{"formula": "Ca₃La₃Pt₄", "sg": "Amm2", "xc": "the Boltzmann equation for a metal (on r²SCAN's electron-phonon coupling, with PBEsol's spin-orbit correction)", "electronic mean free path ℓ at room temperature from r²SCAN, with any spin–orbit coupling correction included [nm]": 2.6, "phonon contribution to the electrical resistivity at room temperature [μΩ-cm]": 132.23, "line resistivity at 8 nm linewidth and 300 K (square cross-section, r2SCAN with any spin-orbit coupling correction) [μΩ-cm]": 113.3, "Drude relaxation time at room temperature (r2SCAN, with any spin-orbit correction) [fs]": 8.4, "ρ_max/ρ_min over directions (r2SCAN, SOC-corrected where applicable)": 1.94, "phonon-limited resistivity at room temperature along the most conductive direction (r2SCAN, with any spin-orbit correction) [μΩ-cm]": 96.55}
{"formula": "Li₇Mg₂", "sg": "P3̄1m", "xc": "phonons alone in r²SCAN, at 300 K", "electronic mean free path ℓ at room temperature from r²SCAN, with any spin–orbit coupling correction included [nm]": 11.5, "phonon contribution to the electrical resistivity at room temperature [μΩ-cm]": 11.77}
{"formula": "Zr6ZnIn5", "sg": "Cmmm", "xc": "phonons alone in r²SCAN, at 300 K", "electronic mean free path ℓ at room temperature from r²SCAN, with any spin–orbit coupling correction included [nm]": 6.4, "intrinsic (phonon-limited) resistivity ρ_e-ph at room temperature (r²SCAN plus SOC correction, if any) [μΩ-cm]": 22.07}
{"formula": "TiNi₂Cu", "sg": "Pmmn", "xc": "phonons alone in r²SCAN, at 300 K", "electronic mean free path ℓ at room temperature from r²SCAN, with any spin–orbit coupling correction included [nm]": 9.2, "phonon contribution to the electrical resistivity at room temperature [μΩ-cm]": 14.13}
{"formula": "CaAuIn₂", "sg": "Cmcm", "xc": "the Boltzmann equation for a metal (on r²SCAN's electron-phonon coupling, with PBEsol's spin-orbit correction)", "electronic mean free path ℓ at room temperature from r²SCAN, with any spin–orbit coupling correction included [nm]": 13.3, "intrinsic (phonon-limited) resistivity ρ_e-ph at room temperature (r²SCAN plus SOC correction, if any) [μΩ-cm]": 17.38, "line resistivity at 8 nm linewidth and 300 K (square cross-section, r2SCAN with any spin-orbit coupling correction) [μΩ-cm]": 35.4, "Drude relaxation time at room temperature (r2SCAN, with any spin-orbit correction) [fs]": 15.0, "ratio of the largest to the smallest principal resistivity": 1.45, "phonon contribution to the resistivity at room temperature along the best-conducting axis [μΩ-cm]": 14.46}
{"formula": "Th₃C₂Cl", "sg": "P6₃/mmc", "xc": "the Boltzmann equation for a metal (on r²SCAN's electron-phonon coupling, with PBEsol's spin-orbit correction)", "electronic mean free path ℓ at room temperature from r²SCAN, with any spin–orbit coupling correction included [nm]": 2.5, "intrinsic (phonon-limited) resistivity ρ_e-ph at room temperature (r²SCAN plus SOC correction, if any) [μΩ-cm]": 106.50, "line resistivity at 8 nm linewidth and 300 K (square cross-section, r2SCAN with any spin-orbit coupling correction) [μΩ-cm]": 98.4, "Drude transport lifetime τ_tr at room temperature [fs]": 5.51, "ρ_max/ρ_min over directions (r2SCAN, SOC-corrected where applicable)": 2.77, "phonon-limited resistivity at room temperature along the most conductive direction (r2SCAN, with any spin-orbit correction) [μΩ-cm]": 83.81}
{"formula": "Zr4TlC3", "sg": "P63/mmc", "xc": "the Boltzmann equation for a metal (on r²SCAN's electron-phonon coupling, with PBEsol's spin-orbit correction)", "electronic mean free path ℓ at room temperature from r²SCAN, with any spin–orbit coupling correction included [nm]": 9.8, "phonon contribution to the electrical resistivity at room temperature [μΩ-cm]": 27.91, "line resistivity at 8 nm linewidth and 300 K (square cross-section, r2SCAN with any spin-orbit coupling correction) [μΩ-cm]": 35.6, "Drude relaxation time at room temperature (r2SCAN, with any spin-orbit correction) [fs]": 18.2, "ρ_max/ρ_min over directions (r2SCAN, SOC-corrected where applicable)": 5.64, "phonon-limited resistivity at room temperature along the most conductive direction (r2SCAN, with any spin-orbit correction) [μΩ-cm]": 20.25}
{"formula": "niobium digermanide", "sg": "P6₂22", "xc": "phonons alone in r²SCAN, at 300 K", "electronic mean free path ℓ at room temperature from r²SCAN, with any spin–orbit coupling correction included [nm]": 4.0, "intrinsic (phonon-limited) resistivity ρ_e-ph at room temperature (r²SCAN plus SOC correction, if any) [μΩ-cm]": 57.15}
{"formula": "HfNb₂C₃", "sg": "P3̄m1", "xc": "the Boltzmann equation for a metal (on r²SCAN's electron-phonon coupling, with PBEsol's spin-orbit correction)", "electronic mean free path ℓ at room temperature from r²SCAN, with any spin–orbit coupling correction included [nm]": 4.5, "intrinsic (phonon-limited) resistivity ρ_e-ph at room temperature (r²SCAN plus SOC correction, if any) [μΩ-cm]": 29.16, "line resistivity at 8 nm linewidth and 300 K (square cross-section, r2SCAN with any spin-orbit coupling correction) [μΩ-cm]": 42.0, "Drude relaxation time at room temperature (r2SCAN, with any spin-orbit correction) [fs]": 6.0, "ratio of the largest to the smallest principal resistivity": 1.13, "phonon contribution to the resistivity at room temperature along the best-conducting axis [μΩ-cm]": 28.02}
{"formula": "TiTa₂C₃", "sg": "Immm", "xc": "the Boltzmann equation for a metal (on r²SCAN's electron-phonon coupling, with PBEsol's spin-orbit correction)", "electronic mean free path ℓ at room temperature from r²SCAN, with any spin–orbit coupling correction included [nm]": 5.4, "intrinsic (phonon-limited) resistivity ρ_e-ph at room temperature (r²SCAN plus SOC correction, if any) [μΩ-cm]": 16.96, "line resistivity at 8 nm linewidth and 300 K (square cross-section, r2SCAN with any spin-orbit coupling correction) [μΩ-cm]": 20.7, "Drude relaxation time at room temperature (r2SCAN, with any spin-orbit correction) [fs]": 6.4, "ρ_max/ρ_min over directions (r2SCAN, SOC-corrected where applicable)": 1.19, "phonon-limited resistivity at room temperature along the most conductive direction (r2SCAN, with any spin-orbit correction) [μΩ-cm]": 15.69}
{"formula": "Y₂AsBr₂", "sg": "P3̄m1", "xc": "phonons alone in r²SCAN, at 300 K", "electronic mean free path ℓ at room temperature from r²SCAN, with any spin–orbit coupling correction included [nm]": 9.0, "phonon contribution to the electrical resistivity at room temperature [μΩ-cm]": 35.17}
{"formula": "HfZrC", "sg": "C2/m", "xc": "the Boltzmann equation for a metal (on r²SCAN's electron-phonon coupling, with PBEsol's spin-orbit correction)", "electronic mean free path ℓ at room temperature from r²SCAN, with any spin–orbit coupling correction included [nm]": 5.1, "intrinsic (phonon-limited) resistivity ρ_e-ph at room temperature (r²SCAN plus SOC correction, if any) [μΩ-cm]": 32.41, "line resistivity at 8 nm linewidth and 300 K (square cross-section, r2SCAN with any spin-orbit coupling correction) [μΩ-cm]": 42.5, "Drude relaxation time at room temperature (r2SCAN, with any spin-orbit correction) [fs]": 10.2, "ratio of the largest to the smallest principal resistivity": 1.96, "phonon contribution to the resistivity at room temperature along the best-conducting axis [μΩ-cm]": 26.77}